GeBi4Te7 (P-3m1), neutral Ge-on-Bi antisite (site 1 of 2), 36-atom cell, from the pure elements by LDA (remark: doubtful: it includes the strain energy of another functional's geometry) => formation energy 0.92 eV